1. cesium zinc arsenide CsZnAs [P-6m2], (11-20) slab, 4.2 Å film: r2SCAN electron affinity 1.4 eV